Within HSE, a Cl substitutional on N (Cl<sub>N</sub>) in wurtzite AlN in P6<sub>3</sub>mc, #186 (charge -1, spin 1/2, about Cs symmetry, nucleus: Al with 4 N at 1.83 to 1.90 Å, 5.22 Å from the atom with the most spin, mean of 4 alike) (remark: the isotropic part lacks core polarization) is found to have a smallest-magnitude principal value of the ²⁷Al hyperfine tensor of 17.3 MHz, a ²⁷Al principal hyperfine constant A<sub>ii</sub> (middle in magnitude) of 17.7 MHz and a largest-magnitude principal value of the ²⁷Al hyperfine tensor of 20.3 MHz. Within HSE, a P substitutional on Al (P<sub>Al</sub>) in α-Al<sub>2</sub>O<sub>3</sub> (charge +1, spin 1/2, about C3 symmetry, nucleus: Al with 6 O at 1.84 to 1.96 Å, 3.17 Å from the atom with the most spin, mean of 3 alike) (remark: this charge is never the stable one; the isotropic part lacks core polarization) is found to have a smallest-magnitude principal value of the ²⁷Al hyperfine tensor of 2.83 MHz, a ²⁷Al principal hyperfine constant A<sub>ii</sub> (middle in magnitude) of 3.14 MHz and a largest-magnitude principal value of the ²⁷Al hyperfine tensor of 4.75 MHz.